crystal & space group & case & functional & mass-weighted displacement ΔQ between charge states 0 and -1 [amu^½ Å] & peak atomic displacement for the 0/-1 charge-state pair [Å] \\
\hline
monoclinic HfO2 & P21/c & carbon-vacancy pair (CO–VO), first O site 4-coordinate by Hf, mean 2.20 Å, second O site 3-coordinate by Hf, mean 2.08 Å, spin-only moments 0 μB (charge 0) and 1 μB (charge -1) & HISS & 3.35 & 0.16 \\